Simulation summary

compound	case	theory	remark	pre-reaction complex (PRC) formation energy from the free gas molecule and the empty glass host [eV]
borophosphosilicate glass with three B and two P to 14 Si (modelled as Si28B6P4O75)	reaction B-O + H2O → B-OH + H-O of one molecule with one B-O bond, at one 1.37 Å bond picked for a low transition state, with the attacked B bonded to 3 O, and the leaving O to 1 B and 1 Si at an angle of 123° to the bond	rev-vdW-DF2 on r2SCAN+rVV10 geometries	not checked against measurements; the glass is a bond-switching model	-0.54
amorphous SiCN:H dielectric whose H atomic fraction is 39% (represented by Si₃₆N₂₂C₂₈H₅₄)	reaction Si-CH3 + H2O → Si-OH + CH4 of one molecule with one Si-CH3 bond, at one 1.85 Å Si–C linkage selected for a low-energy final state, target Si bonded to 2 N and 2 C, leaving C to 3 H and 1 Si, with Si–C–X angles of 108°, 110° and 114°	rev-vdW-DF2 on r2SCAN+rVV10 geometries	not checked against measurements; the glass is a bond-switching model	-0.37
amorphous SiBCN (hydrogen content 8 at.%, cell composition Si₂₈B₂₄N₅₄C₈H₁₀)	reaction B-C + HF → B-F + H-C of one molecule with one B-C bond, for one 1.59 Å bond between the attacked B (bound to 2 N, 1 C) and the leaving C (bound to 3 B, 1 Si, at 99°, 116° and 126° to the bond), selected for a low-energy transition state	r2SCAN+rVV10	not checked against measurements; the glass is a bond-switching model; this glass's gap and easiest reactions may be those of defects	-0.82
amorphous SiOCN with 11% H (modelled as Si40O40N18C10H14)	reaction Si-C + NH3 → Si-NH2 + H-C of one molecule with one Si-C bond, at one 1.98 Å bond picked for a low transition state and for a low product, with the attacked Si bonded to 2 O, 1 N and 1 C, and the leaving C to 2 H and 2 Si at angles of 97°, 109° and 140° to the bond	r2SCAN+rVV10	not checked against measurements; the glass is a bond-switching model; other bonds change too	-0.39
porous organosilicate glass (SiCOH) with a CH3:Si ratio of 2:3 (Si₂₇C₁₈O₄₅H₅₄ model)	reaction Si-O + HCl → Si-Cl + H-O of one molecule with one Si-O bond, for one representative 1.61 Å Si–O bond, attacked Si coordinated by 4 O, leaving O by 2 Si, Si–O–Si angle 149°	rev-vdW-DF2 on r2SCAN+rVV10 geometries	not checked against measurements; the glass is a bond-switching model	-0.39
amorphous fluorinated silicon oxide (SiOF) with 7 at.% fluorine (simulation cell Si₃₆F₈O₆₈)	reaction Si-F + NH3 → Si-NH2 + HF of one molecule with one Si-F bond, for one representative 1.58 Å bond, attacked Si with Si–F 1.58 Å and Si–O 1.60, 1.62 and 1.62 Å, leaving F bonded to 1 Si	r2SCAN+rVV10	not checked against measurements; the glass is a bond-switching model	-0.44
hydrogenated amorphous SiC with 42 atomic percent hydrogen (simulated as Si₄₀C₄₄H₆₀)	reaction Si-H + HCl → Si-Cl + H2 of one molecule with one Si-H bond, at one 1.49 Å bond picked for a low transition state and for a low product, with the attacked Si bonded to 1 H and 3 C, and the leaving H to 1 Si	r2SCAN+rVV10	not checked against measurements; the glass is a bond-switching model	0.05
non-crystalline Al₂O₃	reaction Al-O + HF → Al-F + H-O of one molecule with one Al-O bond, single reaction site picked for a low TS: breaking bond 1.88 Å, first shell of attacked Al 5 O, first shell of leaving O 3 Al, angles to the bond at leaving atom 94° and 131°	r2SCAN on r2SCAN+rVV10 geometries	not checked against measurements; a learned potential made the glass; other bonds change too; the search is unsure in glasses with a metal	-0.42
non-crystalline Si₂N₂O	reaction Si-N + NH3 → Si-NH2 + H-N of one molecule with one Si-N bond, a single typical 1.72 Å bond between the attacked Si (bound to 4 N) and the leaving N (bound to 3 Si, angles to the bond 118° and 128°)	r2SCAN+rVV10	not checked against measurements; a learned potential made the glass	0.71
amorphous carbon-doped silicon oxide (SiCOH) with a methyl/Si molar ratio of unity (represented by Si₂₂C₂₂O₃₃H₆₆)	reaction Si-O + HF → Si-F + H-O of one molecule with one Si-O bond, scission of one 1.63 Å bond chosen for its low-lying transition state, with 3 O and 1 C around the attacked silicon and 2 Si subtending 132° at the leaving oxygen	r2SCAN+rVV10	not checked against measurements; the glass is a bond-switching model	-0.55
H-free amorphous silicon oxycarbide with 9 at.% C (Si₄₂C₁₀O₆₄ model)	reaction Si-C + H2O → Si-OH + H-C of one molecule with one Si-C bond, at a representative 1.89 Å Si–C bond, with the attacked Si coordinated by 3 O and 1 C, and the leaving C by 4 Si at 107°, 114° and 117° to that bond	r2SCAN on r2SCAN+rVV10 geometries	not checked against measurements; the glass is a bond-switching model	0.05
hydrogenated amorphous silicon carbonitride (SiCN:H) with 21% H (modelled as Si46N32C26H28)	reaction Si-H + H2O → Si-OH + H2 of one molecule with one Si-H bond, at one 1.49 Å bond picked for a low transition state and for a low product, with the attacked Si bonded to 1 H and 3 N, and the leaving H to 1 Si	r2SCAN+rVV10	not checked against measurements; the glass is a bond-switching model; this glass's gap and easiest reactions may be those of defects	-0.70